DFT results

| formula | system | theory | remark | outward kinetic energy left to the SiF3 once it has escaped (estimated after a recoil of 4.07 eV) [eV] | outward kinetic energy left to the SiF3 once it has escaped (estimated after a recoil of 4.294 eV) [eV] |
|---|---|---|---|---|---|
| Si(100)-(2×1), with one H on each dimer atom, then modified (added HF: 2.5 per nm²) | recoil ejection of SiF3 from the surface, kick along the outward normal to the group SiF3 as a whole, which has 1 Si-Si bond to the surface and whose Si lies 0.93 Å below the highest atom, 1.18 nm² cell at 0 K | r²SCAN molecular dynamics | not checked against measurements | 0.04 | 0.34 |